DFT results

r2SCAN gives RuSn(110) surface (Pm3̄m, #221) an adsorption energy of F by r2SCAN of -0.031 eV.
r2SCAN gives HfPd9Sn2 (P4/mmm) a density of 11.92 g/cm³, an energy above competing phases of -1 meV/atom, a cohesive energy of 4.78 eV/atom and a states at Fermi level of 0.18 per eV per atom.